bare Ru(0001) surface, inhibitor layer of (tert-butyl)(dimethylamino)dimethylsilane (bound by SiMe2(tBu)(NMe2) → SiC8H20N* + ½ H2), 0.6 molecules per nm² in a 1.57 nm² surface cell | r2SCAN+rVV10 | fractional coverage based on van der Waals radii 0.31 | maximum opening diameter 7.6 Å | mean z_top of the molecules above the surface 6.8 Å
bare W(110), inhibitor layer of butanethiol (bound by BuSH → C4H9S* + ½ H2), 1.48 nm² cell, 0.7 molecules per nm² | r2SCAN+rVV10 | fractional coverage based on van der Waals radii 0.20 | maximum opening diameter 8.4 Å | mean z_top of the molecules above the surface 5.4 Å
bare Ta(110) surface, inhibitor layer of aniline (bound by aniline → C6H6N* + ½ H2), 0.8 molecules per nm² in a 1.23 nm² surface cell | r2SCAN+rVV10 | fractional coverage based on van der Waals radii 0.31 | maximum opening diameter 6.6 Å | mean z_top of the molecules above the surface 3.1 Å
bare Rh(111) surface, inhibitor layer of butanethiol (bound by BuSH → C4H9S* + ½ H2), 1.0 molecules per nm² in a 0.99 nm² surface cell | r2SCAN+rVV10 | fractional coverage based on van der Waals radii 0.30 | maximum opening diameter 6.4 Å | mean z_top of the molecules above the surface 5.1 Å
bare cubic TaN(100), distorted, inhibitor layer of butylphosphonic acid (bound by BuPO3H2 → PC4H10O3* + ½ H2), 1.54 nm² cell, 0.6 molecules per nm² | r2SCAN+rVV10 (remark: its electronic state is in doubt; r2SCAN+rVV10's magnetism here may be an artefact) | fractional coverage based on van der Waals radii 0.26 | maximum opening diameter 9.2 Å | mean z_top of the molecules above the surface 4.2 Å